{"compound": "Cl at the coincidence interface of Mo(110) with two sheets of graphene", "system": "most stable site, one solute atom per 1.12 nm², matched at 16:22 surface cells, rotated by 6.2°, graphene strained by -0.1% and -2.6%", "method": "r²SCAN+rVV10", "remark": "an idealized interface, with no sites tried inside the graphene; a lower, rearranged form isn't counted", "minimum Cl-Mo distance from the solute [Å]": 2.44, "minimum Cl-C distance from the solute [Å]": 2.86, "Bader partial charge of the Cl impurity atom [e]": -0.72, "atomic magnetic moment of the Cl solute, Hirshfeld partitioning [μ_B]": 0.00, "Cl solute Voronoi volume [Å3]": 17.2}